First-principles data

Calculations on ThNiSn (F-43m) with HSE06 with spin-orbit coupling yield an excess of the least direct gap over the band gap with spin-orbit coupling in HSE06 of 0.08 eV.